Calculated properties

Formula, Space group, Case, Theory, Result
orthorhombic GaFeCaO4, "Cmcm, no. 63", temp. 300 K, r2SCAN+U, cubic forces at classical thermal displacements percent of harmonic 18; four phonon percent of heat carrying phonons scattering 5; tunnelling percent of conductivity 2
cubic Na2KSb, "Fm-3m, no. 225", temp. 300 K, r2SCAN+rVV10, cubic forces at classical thermal displacements percent of harmonic 22; four phonon percent of heat carrying phonons scattering 15; tunnelling percent of conductivity 10
orthorhombic Ta4FeNiO12, "Cmmm, no. 65", temp. 600 K, r2SCAN+U, cubic forces at classical thermal displacements percent of harmonic 20; four phonon percent of heat carrying phonons scattering 22; tunnelling percent of conductivity 26
Nd2Cu2O5, Pbam, at 300 K, r2SCAN, cubic forces at classical thermal displacements percent of harmonic 16; four phonon percent of heat carrying phonons scattering 8; tunnelling percent of conductivity 20
tetragonal gadolinium digermanate, "P41212, no. 92", temp. 300 K, r2SCAN, cubic forces at classical thermal displacements percent of harmonic 15; four phonon percent of heat carrying phonons scattering 9; tunnelling percent of conductivity 14
tetragonal Mg30CuCaO32, "P4/mmm, no. 123", temp. 600 K, r2SCAN, cubic forces at classical thermal displacements percent of harmonic 18; four phonon percent of heat carrying phonons scattering 8
monoclinic cobalt nickel cyclotetraphosphate, "C2/c, no. 15", temp. 600 K, r2SCAN+U, cubic forces at classical thermal displacements percent of harmonic 18; four phonon percent of heat carrying phonons scattering 40; tunnelling percent of conductivity 57
Al5As3S3, Pmm2, at 600 K, r2SCAN, cubic forces at classical thermal displacements percent of harmonic 23; four phonon percent of heat carrying phonons scattering 19; tunnelling percent of conductivity 1
rhombohedral MoSc6O12, "R-3, no. 148", temp. 600 K, r2SCAN, cubic forces at classical thermal displacements percent of harmonic 21; four phonon percent of heat carrying phonons scattering 18; tunnelling percent of conductivity 42
LiSr3RuO6, R-3c, at 300 K, r2SCAN, cubic forces at classical thermal displacements percent of harmonic 16; four phonon percent of heat carrying phonons scattering 13; tunnelling percent of conductivity 15
orthorhombic MnGdCsSe3, "Cmcm, no. 63", temp. 300 K, r2SCAN+rVV10, cubic forces at classical thermal displacements percent of harmonic 21; four phonon percent of heat carrying phonons scattering 13; tunnelling percent of conductivity 5
monoclinic copper(II) uranate, "P21/c, no. 14", temp. 600 K, r2SCAN, cubic forces at classical thermal displacements percent of harmonic 22; four phonon percent of heat carrying phonons scattering 11; tunnelling percent of conductivity 11
trigonal PdCaSeO6, "P312, no. 149", temp. 300 K, r2SCAN, cubic forces at classical thermal displacements percent of harmonic 12; four phonon percent of heat carrying phonons scattering 4; tunnelling percent of conductivity 1
rhombohedral Rh2ZrHfSb2, "R3m, no. 160", temp. 600 K, r2SCAN, cubic forces at classical thermal displacements percent of harmonic 18; four phonon percent of heat carrying phonons scattering 7; tunnelling percent of conductivity 1
monoclinic ZrSe2S, "P21/m, no. 11", temp. 300 K, r2SCAN+rVV10, cubic forces at classical thermal displacements percent of harmonic 18; four phonon percent of heat carrying phonons scattering 20; tunnelling percent of conductivity 4
Sc2Se2S, Immm, at 600 K, r2SCAN, cubic forces at classical thermal displacements percent of harmonic 25; four phonon percent of heat carrying phonons scattering 13; tunnelling percent of conductivity 6
tetragonal Y2VO8P, "I-4m2, no. 119", temp. 600 K, r2SCAN, cubic forces at classical thermal displacements percent of harmonic 19; four phonon percent of heat carrying phonons scattering 11; tunnelling percent of conductivity 12
triclinic CrVP2O8F2, "P-1, no. 2", temp. 300 K, r2SCAN+U, cubic forces at classical thermal displacements percent of harmonic 15; four phonon percent of heat carrying phonons scattering 7; tunnelling percent of conductivity 4
orthorhombic TaSrO3, "Pnma, no. 62", temp. 600 K, r2SCAN, cubic forces at classical thermal displacements percent of harmonic 20; four phonon percent of heat carrying phonons scattering 26; tunnelling percent of conductivity 19
Sr3MgPtO6, R-3c, at 300 K, r2SCAN, cubic forces at classical thermal displacements percent of harmonic 15; four phonon percent of heat carrying phonons scattering 5; tunnelling percent of conductivity 8
MgGa2Te4, I-42m, at 300 K, r2SCAN+rVV10, cubic forces at classical thermal displacements percent of harmonic 20; four phonon percent of heat carrying phonons scattering 10; tunnelling percent of conductivity 1
GeSbP, Pm, at 300 K, r2SCAN+rVV10, cubic forces at classical thermal displacements percent of harmonic 17; four phonon percent of heat carrying phonons scattering 11; tunnelling percent of conductivity 0.00
Na4Al3Si3O12, P-43n, at 600 K, r2SCAN, cubic forces at classical thermal displacements percent of harmonic 21; four phonon percent of heat carrying phonons scattering 21; tunnelling percent of conductivity 33
Al4SnS7, Pc, at 600 K, r2SCAN, cubic forces at classical thermal displacements percent of harmonic 24; four phonon percent of heat carrying phonons scattering 32; tunnelling percent of conductivity 38
HTB-ferric fluoride, -, temp. 300 K, r2SCAN+U, cubic forces at classical thermal displacements percent of harmonic 19; four phonon percent of heat carrying phonons scattering 14; tunnelling percent of conductivity 20
orthorhombic MgBa2SbAs, "Cmc21, no. 36", temp. 600 K, r2SCAN+rVV10, cubic forces at classical thermal displacements percent of harmonic 26; four phonon percent of heat carrying phonons scattering 14; tunnelling percent of conductivity 16
BaCaVO(PO4)2, P21/c, at 300 K, r2SCAN+U, cubic forces at classical thermal displacements percent of harmonic 14; four phonon percent of heat carrying phonons scattering 11; tunnelling percent of conductivity 33
orthorhombic W2O11P2, "Pnma, no. 62", temp. 300 K, r2SCAN, cubic forces at classical thermal displacements percent of harmonic 13; four phonon percent of heat carrying phonons scattering 20; tunnelling percent of conductivity 15
alpha-Pt3Nb, -, temp. 300 K, r2SCAN, cubic forces at classical thermal displacements percent of harmonic 16; four phonon percent of heat carrying phonons scattering 7; tunnelling percent of conductivity 3
CdSnSb2, I-42d, at 300 K, r2SCAN+rVV10, cubic forces at classical thermal displacements percent of harmonic 20; four phonon percent of heat carrying phonons scattering 23; tunnelling percent of conductivity 2
matlockite-type neodymium oxide chloride, -, temp. 600 K, r2SCAN, cubic forces at classical thermal displacements percent of harmonic 20; four phonon percent of heat carrying phonons scattering 16; tunnelling percent of conductivity 7
monoclinic IrTiSr2O6, "C2/m, no. 12", temp. 300 K, r2SCAN, cubic forces at classical thermal displacements percent of harmonic 14; four phonon percent of heat carrying phonons scattering 16; tunnelling percent of conductivity 10